Calculated properties

When N at a vacancy of Pt near Pt on Al's site in Pt₂Al₃ (space group #164) (in place of one Al atom on the 2d site) is calculated with r2SCAN + defect scattering theory (remark: not checked against measurements), the average residual resistivity per at.% over crystal directions, dilute limit is 54.0 μΩ cm per at.%, the dilute-limit defect resistivity per at.% for current along a is 38.6 μΩ cm per at.% and the out-of-plane (c-axis) residual resistivity per at.%, dilute limit is 84.7 μΩ cm per at.%.
We ran HSE06 on a Sr dopant on a B site in cubic BP and found that its Sr–P nearest-neighbour bond length for charge +1 is 2.44 angstrom, its off-center displacement of Sr (charge state +1) is 0.86 angstrom, its Sr–P nearest-neighbour bond length for charge 0 is 2.48 angstrom, its off-center displacement of Sr (charge state 0) is 0.85 angstrom, its Sr–P nearest-neighbour bond length for charge -1 is 2.52 angstrom and its off-center displacement of Sr (charge state -1) is 0.84 angstrom.
When a Zn atom (bonded to 4 O; 3.64 Å from the defect) at an O vacancy with one H 3.0 Å away (charge -1; as H on metal; the missing O was bonded to 1 In and 2 Zn; the metals nearest to the vacant site are In at 1.5 Å, Zn at 1.7 Å, Zn at 2.6 Å, Ga at 3.1 Å and Zn at 3.1 Å) in amorphous 1:1:4 indium-gallium-zinc oxide is calculated with r²SCAN (remark: such values missed their lab check; a learned potential made the glass; metals trap two of the electrons, and in HSE06 such forms are almost never as stable as charge +1), the ⁶⁷Zn quadrupolar coupling constant C_Q is 24.6 MHz and the asymmetry parameter η of the electric field gradient tensor is 0.17.
We ran r2SCAN+rVV10 on the reaction Ge-Se + H2O → Ge-OH + H-Se of one molecule with one Ge-Se bond in amorphous GeSe2 (at one 2.39 Å bond picked as typical, with the attacked Ge bonded to 4 Se, and the leaving Se to 2 Ge at an angle of 78° to the bond) (remark: a learned potential made the glass; the highest of 2 saddles) and found that its calculated Γ-point band gap of the cell at the transition state is 1.20 eV.
When one N atom on free-standing monolayer h-BN with a four-atom hole (one N and its three neighbours) is calculated with r2SCAN+rVV10 (remark: barely checked against measurements), the energy required to remove the atom from its most stable site to the free-atom state is 7.51 eV, the deepest-site binding energy relative to ½ N₂ (negative if favourable) is -2.74 eV and the relative stability vs an adatom on the pristine sheet at the deepest site (negative = more stable) is -7.34 eV.
We ran r²SCAN on tetragonal (P42/nmc) HfO2 with Al on 6.25% of the cation sites and Nb on 6.25% of the cation sites (clamped to the polar phase's (001) plane at -2% biaxial strain, in its own lowest orientation, one quasi-random Hf28Al2Nb2O64 cell) (remark: the same calculation in r2SCAN+rVV10 missed its lab check; the tetragonal cell is distorted, and is tetragonal only on average) and found that its energy difference from the polar Pca2_1 film, E − E_film(Pca2_1) is 23.7 meV per formula unit.
We ran r2SCAN ΔSCF on an Al–Li defect pair (Al_{Ga}–Liᵢ) in wurtzite GaN (charge +1, atom: Li with 3 N at 1.95 to 1.97 Å and 6 Ga at 2.31 to 2.41 Å, part of the defect) (remark: such values missed their lab check, which had only other elements) and found that its ΔEB(Li 1s) relative to Li_Ga (q = -2) is 3.97 eV, its initial-state Li 1s binding-energy shift with respect to the Li_Ga defect with charge -2 is 4.41 eV and its core-hole screening contribution to the Li 1s binding-energy shift with respect to substitutional Li_Ga with charge -2 is -0.44 eV.
When a Ga atom (bonded to 4 O; 3.00 Å from the defect) at an O vacancy (charge 0; the missing O was bonded to 1 In and 2 Ga; nearest metals In at 1.5 Å, Ga at 1.8 Å, Ga at 2.5 Å, Ga at 3.0 Å and Ga at 3.6 Å) in amorphous indium-gallium oxide (1:1 In:Ga) is calculated with LAK on r2SCAN geometries (remark: such values missed their lab check; a learned potential made the glass), the ⁷¹Ga NMR quadrupolar coupling parameter C_Q is -5.9 MHz.
We ran r2SCAN on HSE06 geometries on a Mg–Mg defect pair (Mg_{Si}–Mg_{Si}) in 4H-SiC (space group #186) (4H polytype, charge -1, spin 3/2, on the hexagonal site of Si and the quasi-cubic site of Si, about C1 symmetry, nucleus: C with 3 Si at 1.82 to 1.84 Å and 1 Mg at 2.09 Å, 3.24 Å from the atom with the most spin) and found that its Voronoi spin population of the atom is 0.128 electrons.
We ran r²SCAN on an In atom (bonded to 5 O and 1 H; to 6 O without the defect; 2.12 Å from the defect) at an O vacancy holding one H (charge +1; as H on metal; the missing O was bonded to 4 In; nearest metals In at 2.0 Å, In at 2.2 Å, In at 2.3 Å, In at 2.6 Å and In at 3.6 Å) in amorphous In-Ga oxide (In:Ga = 2:1) (remark: such values missed their lab check, which had only other elements; a learned potential made the glass; the sign means little, as η is near 1) and found that its C_Q(¹¹⁵In) is -208 MHz and its asymmetry parameter η of the electric field gradient tensor is 0.93.
We ran HSE06 on r2SCAN geometries on an O atom (neighbours Zn at 1.86 Å (which has 2 O), Zn at 2.01 Å (4 O), Zn at 2.01 Å (4 O), In at 2.15 Å (5 O); 3.23 Å from the defect) at interstitial H (charge -1; as H on metal; nearest metals Zn at 1.7 Å, Zn at 1.7 Å, Zn at 1.9 Å, Zn at 3.1 Å and Zn at 3.2 Å) in amorphous In-Zn oxide (In:Zn = 1:5) (remark: such values missed their lab check; a learned potential made the glass; usually not the lowest form at this charge) and found that its ¹⁷O C_Q is -2.88 MHz and its asymmetry parameter η of the electric field gradient tensor is 0.53.
When an ordered monolayer of the thiol C12H26S (R-SH → RS* + ½ H2, R = dodecyl) on clean Ru(101̄0) single-crystal surface (surface density 3.49 molecules per nm², 2 in each cell) is calculated with rev-vdW-DF2 (remark: this kind of calculation missed its lab check), the monolayer height, measured from the uncoated surface's highest atom to the molecules' highest atom with H omitted is 11.2 angstrom.
When a Zn atom (bonded to 3 O; 3.97 Å from the defect) at an O vacancy with one H 4.0 Å away (charge +1; as H on metal; the missing O was bonded to 1 In and 2 Zn; the metals nearest to the vacant site are Zn at 1.8 Å, In at 2.2 Å, Zn at 2.3 Å, In at 2.8 Å and Ga at 3.1 Å) in amorphous phase of InGaZnO₄ (270 K/ps quench) is calculated with r²SCAN (remark: such values missed their lab check; a learned potential made the glass; includes a lasting rearrangement of the glass), the ⁶⁷Zn quadrupolar coupling constant C_Q is 38.2 MHz and the asymmetry parameter η of the electric field gradient tensor is 0.58.
We ran PBEsol on r2SCAN geometries on vacancy-mediated migration of Nb in Ti₂AlN (space group #194) (substitutional on the Al site, paired with V_Al) (remark: the same calculation in r2SCAN missed its lab check; diffusion in real samples may be far faster) and found that its diffusion activation energy at the equilibrium vacancy concentration, bulk Al reference is 4.05 eV.
We ran r2SCAN+rVV10 on layered hexagonal AlN alloyed with In and Lu (8.33% and 8.33% of the cation sublattice, respectively), flat layers imposed (σ = 0, single SQS configuration, Al₄₀In₄Lu₄N₄₈) and found that its average QTAIM atomic charge of Al is 2.52 e, its average QTAIM atomic charge of In is 1.65 e, its average QTAIM atomic charge of Lu is 1.93 e and its average QTAIM atomic charge of N is -2.39 e.
When the recoil ejection of GeCl from the surface of Ge(100)-(2×1) surface with all dimers doubly occupied by Cl (one per dimer atom) (25° off-normal (outward) kick at a random open azimuth on the entire GeCl unit, its Ge 2.03 Å under the highest atom and 3-fold Ge-Ge bonded to the surface, 1.28 nm² surface cell at 0 K) is calculated with r2SCAN+rVV10 on r2SCAN geometries (remark: the same calculation in r2SCAN missed its lab check on differences between elements' cohesive energies), the frozen-fragment dissociation energy for loss of neutral GeCl is 5.09 eV.